DFT results

Ca2CuPt3 (R-3m)
functional: optB88-vdW
electronic density of states near the Fermi level (within about 0.4 eV): 0.483 states/eV per atom

Ti2NiAl9 (P-1)
functional: optB86b-vdW
electronic density of states near the Fermi level (within about 0.4 eV): 0.478 states/eV per atom

FePtNi2N (P4/mmm)
functional: DFT (r2SCAN)
remark: not the ground state
electronic density of states near the Fermi level (within about 0.4 eV): 0.756 states/eV per atom
degree of spin polarisation around E_F: -19.40 %
largest single-site spin moment (m_max): 2.966 μB

GaAl2NAs2 (Imm2)
functional: DFT (r2SCAN)
electronic density of states near the Fermi level (within about 0.4 eV): 0.025 states/eV per atom